| crystal | space group | case | method | substitution energy E<sub>sub</sub> [eV] |
|---|---|---|---|---|
| BeZn<sub>7</sub>Te<sub>8</sub> (beryllium zinc telluride) | Amm2, no. 38 | substitutional Cd impurity at the Zn site (site 2 of 4), on 1 of 14 sublattice sites | PET-OMAD-S (machine-learned potential) | 0.09 |